Calculated properties

gallium nitride, lithium–hydrogen defect pair (Li(Ga)–Hᵢ), charge +1, spin 1, about Cs symmetry, nucleus: Ga with 4 N at 1.91 to 1.96 Å, 3.84 Å from the atom with the most spin, mean of 2 alike
functional: PBEsol on HSE06 geometries
remark: the isotropic part lacks core polarization
isotropic ⁶⁹Ga hyperfine coupling a: -14.2 MHz
axial ⁶⁹Ga hyperfine coupling b (A∥ = a + 2b): 1.03 MHz